{"formula": "zinc-blende AlP", "sg": "F-43m", "case": "Nb on Al's site, in the growth that favours it most, with chemical potentials relative to the elements of -1.02 eV for Nb and -0.3 eV for Al", "xc": "r2SCAN with HSE06 band edges", "remark": "not checked against measurements", "formation energy (charge +2, Fermi level at VBM) [eV]": 1.15, "formation energy (charge +1, Fermi level at VBM) [eV]": 1.66, "formation energy (charge 0, Fermi level at VBM) [eV]": 2.76, "formation energy (charge -1, Fermi level at VBM) [eV]": 5.29, "formation energy with the Fermi level at midgap [eV]": 2.76}
{"formula": "wurtzite zinc oxide", "case": "Na interstitial (Na(i)), +1 charge state, excluding phonon scattering by free carriers, isotropic average", "xc": "r2SCAN + T-matrix and Boltzmann transport", "remark": "this method missed its lab check on dopants that give free carriers; the defect's scattering is probably a little low", "300 K lattice thermal conductivity at a defect density of 1E17 cm-3 [W/mK]": 48.1, "lattice thermal conductivity κL (300 K, 1e18 defects/cm³) [W/mK]": 47.8, "lattice thermal conductivity at 300 K for a defect concentration of 1 × 10¹⁹ cm⁻³ [W/mK]": 45.6, "phononic thermal conductivity at 300 K with 1 × 10²⁰ defects per cubic centimeter [W/mK]": 33.5, "lattice thermal conductivity at 300 K for a defect concentration of 1 × 10²¹ cm⁻³ [W/mK]": 14.7}
{"formula": "clean Si(001)-(2×1) with a top layer of As", "case": "neutral Al atom on Si's site, 2.36 nm² supercell", "xc": "r2SCAN+rVV10", "remark": "this method missed its lab check", "segregation energy to the 2nd atomic layer from the 9th (negative = energetically favored) [eV]": -0.73, "third-layer segregation energy between the dimer rows, referenced to the ninth layer, negative if favourable [eV]": -0.35, "ΔE(9→4) between dimer rows, negative when favorable [eV]": -0.18, "ΔE_seg (L9 → L4, sub-dimer-row site), <0 favourable [eV]": 0.20, "layer-9-to-layer-6 segregation energy, negative values favour segregation [eV]": -0.02}
{"formula": "near-interface V_O–H complex for SiO2 on strain-relaxed Si0.5Ge0.5(001)", "case": "within non-crystalline SiO2, 0.0 Å from interface no. 1", "xc": "HSE06 hybrid DFT", "remark": "one site in one model", "net magnetic moment (spin only) in charge state +1 [Bohr magnetons]": 0.00, "H–Si bond length, the shortest bond of the H atom, in charge state +1 [Å]": 1.634, "q_IAO(H), charge state +1 [e]": -0.21}
{"formula": "one Ar atom on free-standing graphene with a four-atom hole (one C and its three neighbours)", "xc": "transition-state theory on RPBE-D3(0) on r2SCAN+rVV10 geometries", "remark": "not checked against measurements; assumes that the spin changes freely; rough, by a factor of ten or more; no tunnelling", "log10(rate/s⁻¹) for single-pore barrier crossing from the gas (p = 1 bar, T = 25 °C)": -94.1, "log10(rate/s⁻¹) for single-pore barrier crossing from the gas (p = 1 bar, T = 400 °C)": -38.6}
{"formula": "displacement of 2 H2O from [TiO(H2O)5]²⁺(aq) by C6H6O3(aq) to form [Ti(C6H5O3)(OH)(H2O)3]²⁺(aq)", "case": "ligand, in any protonation state: maltolate", "xc": "ωB97M-V/C-PCM//B3LYP-D4 with no outer waters", "remark": "not checked against measurements, and ωB97M-V/SMD's mean absolute error on binding constants is 9.3 log units", "log Keq at 25 °C": 5.4}
{"formula": "clean GaP(110) surface", "case": "etch step XeF2(g) → F (on 1 Ga) + XeF (near the surface, with no covalent bond to it) (XeF2 breaking its Xe-F bond), 1.25 nm² supercell", "xc": "rev-vdW-DF2//r2SCAN+rVV10", "remark": "not checked against measurements", "adsorption energy of the reactant in the initial state, negative when bound [eV]": -0.62, "energy of reaction, separated reactants to product [eV]": -0.97}
{"formula": "amorphous In-Ga oxide (In:Ga = 1:2)", "case": "Ga atom (bonded to 4 O; 3.88 Å from the defect) (the higher in coupling of 2 such) at an O vacancy holding two H (charge +2; as one H on metal and a hydroxyl; the missing O was bonded to 3 Ga; nearest metals Ga at 2.0 Å, Ga at 2.1 Å, Ga at 2.3 Å, Ga at 2.8 Å and Ga at 3.1 Å)", "xc": "LAK on r2SCAN geometries", "remark": "such values missed their lab check; a learned potential made the glass", "⁷¹Ga C_Q [MHz]": 11.1}
{"formula": "diamond-cubic Ge", "sg": "Fd-3m", "case": "C on Ge's site next to interstitial O, at the measured lattice, charge 0, Cs symmetry, local vibrational mode: the 2nd highest of 5", "xc": "r2SCAN meta-GGA", "ν_harm [cm-1]": 611, "harmonic wavenumber for a supercell of 64 lattice sites with single-k-point sampling [cm-1]": 613, "harmonic wavenumber after ¹⁶O → ¹⁸O isotopic substitution of the defect's oxygen [cm-1]": 610, "harmonic vibrational wavenumber after ¹²C → ¹³C isotopic substitution of the defect's C [cm-1]": 589}
{"formula": "clean (111) surface of aluminum", "case": "band of the torsion of CH3 bonded to N (one mode per cell) at the reacting site after the step SiMe3(NMe2) → SiMe3* + NMe2*, 1.1 nm² surface cell", "xc": "GGA-PBEsol", "remark": "such values missed their lab check in r2SCAN+rVV10; the product may have lower forms", "ν̃_harm [cm-1]": 273}
{"formula": "amorphous phase of In-Ga-Zn-O with 3:2:1 cation stoichiometry", "case": "O atom (bonded to 2 Ga and 1 Zn; 2.86 Å from the defect) at interstitial H (charge -1; as H on metal; nearest metals Zn at 1.7 Å, In at 1.8 Å, In at 2.6 Å, In at 3.3 Å and Ga at 3.7 Å)", "xc": "r2SCAN meta-GGA", "remark": "such values missed their lab check; a learned potential made the glass; usually not the lowest form at this charge", "C_Q (e²qQ/h) of ¹⁷O [MHz]": 4.96, "EFG asymmetry parameter η": 0.60}
{"formula": "BAs (F-43m) with Te on 1.56% of the As sites (5.7×10²⁰ cm⁻³)", "case": "periodic array of neutral dopants, at the undoped r2SCAN lattice, no spin-orbit coupling", "xc": "r2SCAN meta-GGA", "remark": "not checked against measurements", "Fermi level position above the CBM [eV]": 0.193}
{"formula": "bare hexagonal La2O3(0001)", "case": "F atom (in F4S; bonded to S; F-S 1.58 Å) of reacted SF6 (split into F4S (on La) and 2 × F (on La)), coverage 0.83 per nm²", "xc": "HSE06 ΔSCF on r2SCAN+rVV10 geometries", "remark": "not checked against measurements; other products may be lower; a little less sure, as it converged slowly", "ΔBE(F 1s) vs. F bonded to S in SF6(g) [eV]": -2.02}
{"formula": "wurtzite aluminum nitride", "case": "Li–Y complex (Li(Al)–Y(Al)), charge -1, spin 1/2, about Cs symmetry, nucleus: Al with 4 N at 1.84 to 1.91 Å, 4.67 Å from the atom with the most spin, mean of 2 alike", "xc": "HSE06 hybrid DFT", "remark": "the isotropic part lacks core polarization", "a_iso(²⁷Al) [MHz]": 1.66, "²⁷Al anisotropic hyperfine constant b (A∥ = a + 2b) [MHz]": 0.97}
{"formula": "rock-salt magnesium oxide", "case": "N-on-O substitution (N(O)), M_tot = 0 μ_B at q = +3, M_tot = 1 μ_B at q = +2", "xc": "r2SCAN meta-GGA", "remark": "it has rearranged away from the named sites; the spin is unsure; one charge is never the lowest (negative U); one charge would lose its carrier to a band; from an extrapolated curve; such values missed their lab check", "relaxation energy in charge state +3, from the equilibrium geometry of charge state +2 [eV]": 1.44}
{"formula": "the aqueous cleavage of the Ge-H bond of Ge(GeH3)3-H (a cluster model of germanium) by F⁻ with NH4⁺", "case": "3 further explicit waters, etchant at 1 mol/L, its parts already together, direct path with no adduct", "xc": "PBE0-D3(BJ)/SMD//B3LYP-D4", "remark": "this method missed its lab check", "reactant-complex free energy at 25 °C, referenced to the free reactants [kJ mol⁻¹]": 22.4, "ΔG‡ vs. separated reactants (Ge–F formation, Ge–H cleavage, H transfer, 25 °C) [kJ mol⁻¹]": 144.7, "product-complex free energy at 25 °C, referenced to the free reactants [kJ mol⁻¹]": 61.7}
{"formula": "polar orthorhombic (Pca21) HfO2 with C on 3.12% of the anion sites and compensating vacancies on 3.12% of the O sites", "case": "stress-free, Hf32C2O60 cell", "xc": "DFT-LDA", "remark": "not checked against measurements", "mean optical dielectric constant": 5.97}
{"formula": "the gas-phase ligand exchange ScCp2Cl + GeH4 → ScHCp2 + GeH3Cl", "xc": "PBE0-D3(BJ)//ωB97X-D3(BJ)", "remark": "not checked against measurements", "enthalpy of reaction at 298 K [kJ mol⁻¹]": 150.7}
{"formula": "bare WC(0001), ending in W", "case": "ordered monolayer of the amine C18H39N (R-NH2 → RNH2*, R = octadecyl), grafting density 4.55 molecules/nm², 1 per simulation cell", "xc": "BEEF-vdW on rev-vdW-DF2 geometries", "remark": "this kind of calculation missed its lab check; such changes were mostly too negative", "work function shift ΔΦ on coating [eV]": -2.78}
{"formula": "the gas-phase ion-pair formation e⁻ + Ge(NMe2)4 → Ge(NMe2)3⁻ + NMe2⁺ (rearranged) + e⁻", "xc": "B2GP-PLYP-D3(BJ)//ωB97X-D3(BJ)", "remark": "not checked against measurements", "thermochemical onset at 0 K [eV]": 7.13}
{"formula": "amorphous In-Zn-O with In:Zn = 5:1", "case": "O atom (neighbours In at 2.07 Å (which has 5 O), In at 2.08 Å (5 O), In at 2.08 Å (6 O)), pristine, quenched model 6, 1 eV broadening, energies calibrated against the measured ZnO peak", "xc": "r2SCAN with a full core hole", "remark": "such values missed their lab check; a learned potential made the glass", "onset energy of the oxygen K-edge NEXAFS spectrum at the 0.25 Mb level [eV]": 531.35, "centroid energy of the O K-edge absorption spectrum between 528 and 548 eV [eV]": 538.61, "position of the 1st of 3 absorption peaks at the O K edge [eV]": 533.1, "energy position of oxygen K-edge XANES peak 2 of 3 [eV]": 539.9, "E_peak (O K-edge absorption, peak 3 of 3) [eV]": 547.1}
{"formula": "ordered Ga0.5Al0.5Sb", "sg": "P-4m2, No. 115", "case": "Er-on-Ga substitution (Er(Ga)), ordered phase of the alloy, optimal growth conditions for incorporation, chemical potentials of -2.23 eV (Er) and 0 eV (Ga) relative to their elemental references", "xc": "r2SCAN+rVV10 with HSE06 band edges", "remark": "the guest's 4f shell is frozen; not checked against measurements", "formation energy (charge 0, Fermi level at VBM) [eV]": 2.04, "formation energy with the Fermi level at midgap [eV]": 2.04}
{"formula": "fluorinated anatase TiO2(101) carrying 5.2 on-top (terminal) and 5.2 bridging F per square nanometre", "case": "etch step *TiF + HCl(g) → *TiF-Cl + H (on 1 O), where Cl is shared with Ti (HCl splitting its H-Cl bond), at a site with one Ti that starts bonded to O at 1.86, O at 1.93, O at 1.93, O at 1.96, O at 2.00 and F at 1.98 Å, 1.16 nm² cell", "xc": "rev-vdW-DF2//r2SCAN+rVV10", "remark": "not checked against measurements", "energy of adsorption before reaction (negative = favourable) [eV]": -0.18, "relative energy of the product (separated reactants = 0) [eV]": 1.16}
{"formula": "an O vacancy with added 2 H near the interface of amorphous SiO2 on amorphous InGaZnO4", "case": "3.1 Å into the amorphous InGaZnO4 from interface 2", "xc": "HSE06 hybrid DFT", "remark": "one site in one model; a lower structure may be missing; the passivant doesn't stay bonded at the defect; an unsure charge correction; not checked against measurements", "Eb (positive = bound) vs. 2 isolated interstitial H atoms 6.0 Å into a-InGaZnO4, EF at the VBM of a-InGaZnO4 [eV]": -0.72, "dissociation energy into 2 separate interstitial H atoms 6.0 Å into amorphous InGaZnO4 (positive if bound), Fermi level at midgap in amorphous InGaZnO4 [eV]": -0.72}